First-principles data

Within r²SCAN, Cu4Sn2BiSb in P-6m2 (1 + 1 superlattice) is found to have a density of states within about 0.4 eV of the Fermi level of 0.365 states/eV per atom.

SrCaAg2AsP in P3m1 (1 + 1 superlattice) was studied in PET-OMAD-S (machine-learned potential), where its volume equals 22.0 Å³ per atom.

Within r²SCAN, RhSiS in P2_1/c is found to have a mean distance from Si to its 4 nearest neighbours of 2.377 Å.

Sr2Cu2AlGaN2 in P2_1/m (2 + 2 superlattice) was studied in mBEEF (remark: doubtful: it includes the strain energy of another functional's geometry), where its formation energy equals -0.55 eV per atom.